Q: What does r2SCAN give for Nb3TaC3 [R3m]?
A: The formation enthalpy is -0.69 eV atom⁻¹.

Q: What does PET-MAD-S 1.6 (machine-learned potential) give for In5N4P [R3m, rhombohedral]?
A: The formation enthalpy is -0.06 eV atom⁻¹.

Task: estimate the LAK result for V6PdGa [Pm-3] (remark: doubtful: it includes the strain energy of another functional's geometry).
Answer: formation enthalpy -0.13 eV atom⁻¹

Q: What does rVV10 give for Zr4C2TeSe [P-6m2, hexagonal] (remark: doubtful: it includes the strain energy of another functional's geometry)?
A: The formation enthalpy is -1.04 eV atom⁻¹.

Q: What does r2SCAN+D3(BJ) give for ZrSe2 [R-3m, rhombohedral]?
A: The formation enthalpy is -1.57 eV atom⁻¹.

Q: What does PBEsol+D3(BJ) give for Cs2Ba2PAs [P4mm, tetragonal]?
A: The formation enthalpy is -0.76 eV atom⁻¹.

Task: estimate the BEEF-vdW result for LiScTiCoCu2Al3 [Pm, monoclinic].
Answer: formation enthalpy -0.32 eV atom⁻¹

Task: estimate the PBEsol result for LaCdIn [P63mc, hexagonal].
Answer: formation enthalpy -0.53 eV atom⁻¹

Task: estimate the r2SCAN+rVV10 result for Co3FeSe4S4 [C2/m, monoclinic].
Answer: formation enthalpy -0.37 eV atom⁻¹

Task: estimate the r2SCAN result for CoPd4NiSn2 [Amm2, orthorhombic] (remark: doubtful: it includes the strain energy of another functional's geometry).
Answer: formation enthalpy -0.27 eV atom⁻¹

Q: What does PBEsol give for Sc4Ga3Ge [Pmm2, orthorhombic]?
A: The formation enthalpy is -0.71 eV atom⁻¹.

Task: estimate the PBEsol result for In2SiO [I-42d, tetragonal].
Answer: formation enthalpy -0.39 eV atom⁻¹

Task: estimate the BEEF-vdW result for SrCaNI [R-3m].
Answer: formation enthalpy -1.24 eV atom⁻¹

Q: What does PBEsol give for Ba2SiGeTe6 [P-1, triclinic] (P-1 order with 100% unlike pairs)?
A: The formation enthalpy is -0.69 eV atom⁻¹.

Q: What does HSE06+D3(BJ) give for YCu2Sc2Te2O4 [I4/mmm, tetragonal] (remark: doubtful: it includes the strain energy of another functional's geometry)?
A: The formation enthalpy is -2.38 eV atom⁻¹.

Task: estimate the PBEsol result for La2CoIr3B4C2 [P42/mcm, tetragonal].
Answer: formation enthalpy -0.53 eV atom⁻¹